Computed values

When the La3Ta2N6 (101) surface [I4/mmm] (slab thickness = 11.9 Å) is calculated with r2SCAN, the specific surface energy is 1.33 J m⁻².

When Ca5Au2Sn [Fmmm] is calculated with r2SCAN, the cell length a is 11.25 Å, the unit-cell parameter b is 11.25 Å and the c is 14.75 Å.

When Sr2LaSc3Sn2O12 [R3] is calculated with HSE06, the calculated band gap is 5.46 eV.

We ran r2SCAN on a neutral Co-site vacancy (VCo) (6-fold site) in FeCo2 [R3m] (24-site supercell, μ_Fe at the Fe-rich limit) (remark: doubtful: it includes the strain energy of another functional's geometry) and found that its formation enthalpy is 0.02 eV.